Calculated properties

C$_{6}$H$_{5}$FN$_{2}$S$_{2}$ (P2$_{1}$/c, monoclinic) | rVV10 (remark: doubtful) | harmonic average of the effective mass of holes over crystal directions 3.581 m0
C3H4I2O2 (P21/c), at 1.5 GPa | r2SCAN+D3(BJ) | harmonic average of the effective mass of holes over crystal directions 1.665 m0
Sr2AlNbO6 (Fm-3m), +3.6% uniaxial strain along [111], other dimensions held | GLLB-SC (remark: doubtful: the result may have an error that comes from the set-up or the analysis) | harmonic average of the effective mass of holes over crystal directions 1.402 m0
Al2GaPAs2 (Imm2) | r2SCAN+D4 | harmonic average of the effective mass of holes over crystal directions 0.260 m0